DFT results

r2SCAN+rVV10 gives an O atom (in C2F3O2; bonded to C, and to Si of the surface) of the adsorbed product of the step OH* + CF3COOH → O2CCF3* + H2O on amorphous SiO2 surface at a coverage of 4.1 OH per nm² (coverage 0.69 per nm²) (remark: one small patch, and a learned potential made the glass; the surface is metastable, as it has a lower form; the product may have lower forms) a d_O-C of 1.32 Å, a bond length between adsorbate O and surface Si of 1.67 Å and a vertical distance above the highest heavy atom of the adsorbate-free surface of -0.5 Å.
r2SCAN+rVV10 predicts that an O atom (bonded to C, and to 3 Mo of the surface) of intact adsorbed EtCOOH on uncovered (110) face of molybdenum (coverage 0.89 per nm²) has a d_O-C of 1.45 Å, a closest O–Mo contact distance to the surface of 2.14 Å, an O-Mo bond length to surface (max) of 2.33 Å and a vertical distance above the highest heavy atom of the adsorbate-free surface of 1.4 Å.
r²SCAN gives Be on Si's site next to interstitial O in 4H-SiC (space group P63mc) (4H polytype, charge -2, Cs symmetry) a length of the defect's O-C bond of 1.424 Å, a length of the defect's Be-O bond of 1.529 Å and a total spin magnetic moment of 0 μ_B.
r2SCAN+rVV10 gives an O atom (in C5O5W; bonded to C; one of 3 alike) of reacted W(CO)6 (split into C5O5W (on Co) and CO (on Co)) on uncovered (0001) face of cobalt (coverage 1.19 per nm²) (remark: other products may be lower) a d_O-C of 1.15 Å and a vertical distance above the highest heavy atom of the adsorbate-free surface of 3.6 Å.
r2SCAN+rVV10 gives an O atom (bonded to C, and to Cu of the surface) of intact adsorbed CF3COOH on bare Cu(111) (coverage 1.14 per nm²) a d_O-C of 1.22 Å, a bond length between adsorbate O and surface Cu of 2.12 Å and a vertical distance above the highest heavy atom of the adsorbate-free surface of 2.2 Å.
r2SCAN+rVV10 gives an O atom (in C10H9Co2O4; bonded to C, and to Ru of the surface) of reacted dicobalt hexacarbonyl tert-butylacetylene (split into C10H9Co2O4 (on Al and Ru), 2 × CO (on Ru) and H (on Ru)) on clean RuAl(110) (coverage 1.00 per nm²) (remark: other products may be lower) a d_O-C of 1.23 Å, a bond length between adsorbate O and surface Ru of 2.21 Å and a vertical distance above the highest heavy atom of the adsorbate-free surface of 2.2 Å.
r2SCAN+rVV10 gives an O atom (in C2H3O2; bonded to C; accepting 3 H bonds from O) of reacted acetic acid (split into C2H3O2 (on Hf) and H (on O)) on hydroxylated (-111) facet of m-HfO2 bearing 2.3 terminal and 2.3 bridging OH groups plus 2.3 adsorbed H2O per nm² (coverage 0.76 per nm²) (remark: other products may be lower) a d_O-C of 1.26 Å, a shortest H···acceptor distance among hydrogen bonds accepted from O of 1.63 Å and a vertical distance above the highest heavy atom of the adsorbate-free surface of 1.1 Å.
r2SCAN+rVV10 predicts that an O atom (bonded to C and Si, and to Rh of the surface) of intact adsorbed SiMe3(OMe) on uncovered (111) face of rhodium (coverage 1.01 per nm²) has a d_O-C of 1.43 Å, a d_O-Si of 1.70 Å, a bond length between adsorbate O and surface Rh of 2.31 Å and a vertical distance above the highest heavy atom of the adsorbate-free surface of 2.4 Å.
r2SCAN+rVV10 predicts that an O atom (bonded to C; one of 3 alike) of intact adsorbed W(CO)6 on pristine (0001) facet of α-phase Al2O3 (coverage 0.73 per nm²) has a d_O-C of 1.14 Å and a vertical distance above the highest heavy atom of the adsorbate-free surface of 5.9 Å.
r2SCAN+rVV10 gives an O atom (bonded to C, and to Ru of the surface) of intact adsorbed CF3COOH on uncovered (0001) face of ruthenium (coverage 0.99 per nm²) a d_O-C of 1.35 Å, a bond length between adsorbate O and surface Ru of 2.06 Å and a vertical distance above the highest heavy atom of the adsorbate-free surface of 1.9 Å.
r2SCAN+rVV10 predicts that an O atom (in C2H4O; bonded to C, and to Si of the surface) of reacted MeCHO (inserted into a surface Si-Si bond) on Si(100)-(2×1), with one OH and one H on each dimer, and every OH on the same side of the row (coverage 0.85 per nm²) (remark: other products may be lower) has a d_O-C of 1.43 Å, a bond length between adsorbate O and surface Si of 1.64 Å and a vertical distance above the highest heavy atom of the adsorbate-free surface of -0.4 Å.
PBEsol at r2SCAN's lattice predicts that C on N's site next to interstitial O in beta-Si3N4 (space group P63/m) (charge +1, Cs symmetry) has a length of the defect's O-C bond of 1.246 Å.